Calculated properties

MgPd₂Sn₂ (#59)
functional: r2SCAN
energy of formation: -0.6 eV/atom

Gd3InN (Pm-3m)
functional: r2SCAN
energy of formation: -1.1 eV/atom